- stack of two identically oriented MoSe2 monolayers gliding from the AbA BcB to the AbA CaC arrangement, under a vertical pressure of 8 GPa, sites lettered from the bottom, anions in capitals: optB86b-vdW (remark: the same calculation in r2SCAN+rVV10 missed its lab check; sensitive to the choice of valence shells) width of a shear domain wall (Frenkel-Kontorova model) 1.90 nm
- antiparallel PtS2 homobilayer switching from AbC AcB to AbC BaC stacking by interlayer sliding, under a vertical pressure of 2 GPa, sites lettered from the bottom, anions in capitals: DFT-LDA (remark: the same calculation in r2SCAN+rVV10 missed its lab check) width of a shear domain wall (Frenkel-Kontorova model) 2.18 nm
- an antiparallel bilayer of ZrSe2 sliding from AbC AcB to AbC BaC stacking, under a vertical pressure of 8 GPa, sites lettered from the bottom, anions in capitals: optB86b-vdW (remark: the same calculation in r2SCAN+rVV10 missed its lab check; sensitive to the choice of valence shells) width of a shear domain wall (Frenkel-Kontorova model) 2.04 nm
- a parallel bilayer of WSe2 sliding from AbA BcB to AbA CaC stacking, under a vertical pressure of 2 GPa, sites lettered from the bottom, anions in capitals: rev-vdW-DF2 (remark: the same calculation in r2SCAN+rVV10 missed its lab check; sensitive to the choice of valence shells) width of a shear domain wall (Frenkel-Kontorova model) 3.04 nm